Calculated properties

Q: What does r2SCAN meta-GGA give for LiLaSn2 (space group Cmcm)?
A: The average volume per atom is 25 Å3/atom.

Q: What does r²SCAN+rVV10 give for P2SiTl2 (space group Ibam, No. 72)?
A: The magnetization M is 0.0 μB per atom.

Task: estimate the r²SCAN+rVV10 result for Br2Rb (space group C2/m, No. 12).
Answer: average volume per atom 35 Å3/atom

Q: What does the Bethe-Salpeter equation (on r²SCAN's bands, from G0W0's gap) give for Li2MgO2 (space group P-3m1) (gap: G0W0)?
A: The calculated first bright exciton energy (based on the G0W0 gap) is 7.63 eV.

Task: estimate the r2SCAN meta-GGA result for lithium zinc thiophosphate (space group I-4, No. 82).
Answer: high-frequency dielectric constant 4.53, frequency of the softest optical mode at the Brillouin-zone center 87 1/cm and highest Γ-point phonon frequency including LO–TO splitting 585 1/cm

Task: estimate the r2SCAN meta-GGA result for Na2TiTeO6 (space group R3).
Answer: average volume per atom 12 Å3/atom

Q: What does HSE06+D3 give for molybdenum disulfide (space group P6_3/mmc, No. 194)?
A: The calculated band gap E_g is 1.2 eV.

Task: estimate the HSE06 hybrid DFT result for Br4O4Th3 (space group C2/m, No. 12).
Answer: calculated E_g (direct) 5.50 eV

Q: What does r²SCAN+rVV10 give for cesium tetrachlorogallate (space group I4_1/a, No. 88)?
A: The crystallographic density D_x is 2.90 g/cc, the energy relative to competing phases is 30 meV/atom and the E_coh per atom is 3.33 eV/atom.

Task: estimate the r²SCAN+rVV10 result for SmAgSe2 (space group P3m1).
Answer: formation energy per atom -1.4 eV/atom

Q: What does r2SCAN meta-GGA give for Ba2H5Ru (space group I4mm, No. 107)?
A: The formation energy per atom is -0.6 eV/atom.

Task: estimate the r²SCAN+rVV10 result for BBeZr (space group P-6m2, No. 187).
Answer: average volume per atom 12 Å3/atom

Q: What does anisotropic Eliashberg theory in r²SCAN give for HgLi2Pb (space group Fm-3m, No. 225)?
A: The Tc within anisotropic Migdal-Eliashberg theory at the r2SCAN level is 3.8 K.

Q: What does r2SCAN meta-GGA give for LiRhSnTi (space group F-43m, No. 216)?
A: The formation energy per atom is -0.7 eV/atom.

Q: What does r2SCAN meta-GGA give for Al2GeNa (space group I4/mmm, No. 139)?
A: The transport spin polarisation P_t (negative for minority spin) is 0.0 %, the minimum plasma frequency over all directions is 0.47 eV, the highest Drude plasma frequency along any direction is 5.30 eV, the ρ_0λ is 25.5 10⁻¹⁶ Ω m², the minimum ρλ over the transport axes is 17.1 10⁻¹⁶ Ω m² and the rms electron velocity at the Fermi level is 8.24 10⁵ m/s.

Task: estimate the r²SCAN, from the Fermi surface result for epsilon carbide (Fe3C).
Answer: average plasma frequency ω_p 3.70 eV

Task: estimate the r2SCAN meta-GGA result for AuSe2 (space group Pa-3, No. 205).
Answer: formation energy per atom 0.0 eV/atom

Q: What does r²SCAN+rVV10 give for K2PdSr2 (space group P-3m1, No. 164)?
A: The magnetization M is 0.0 μB per atom.

Q: What does r2SCAN meta-GGA give for CsN3S3 (space group R3m, No. 160)?
A: The magnetization M is 0.0 μB per atom.

Q: What does r2SCAN meta-GGA give for Nb5Se4 (space group I4/m)?
A: The crystallographic density D_x is 7.60 g/cc, the energy relative to competing phases is 12 meV/atom, the E_coh per atom is 5.50 eV/atom and the Fermi-level density of states is 0.53 per eV per atom.

Task: estimate the r2SCAN meta-GGA result for LaPtSn3 (space group I4mm, No. 107).
Answer: formation energy per atom -0.7 eV/atom

Task: estimate the a learned potential, harmonic, on a structure that the potential relaxed and DFT didn't result for RbSbCl2F2 (space group C2/c).
Answer: MLIP-predicted lowest ω_opt(Γ) (< 0 if imaginary) 35 1/cm, highest Γ-point phonon frequency without LO-TO splitting (machine-learning potential) 569 1/cm, minimum phonon frequency over cell-doubling q-points with a machine-learned interatomic potential (negative values denote imaginary frequencies) -12 1/cm, largest imaginary phonon frequency from a machine-learning potential (given as negative, 0 if none) -12 1/cm and maximum phonon frequency (machine-learning potential) 580 1/cm

Task: estimate the r²SCAN+rVV10 result for Bi2NaTe2Y3 (space group R-3m, No. 166).
Answer: magnetization M 0.0 μB per atom

Task: estimate the DFT (PBEsol) result for BKLi2O3 (space group Amm2, No. 38).
Answer: formation energy per atom -2.1 eV/atom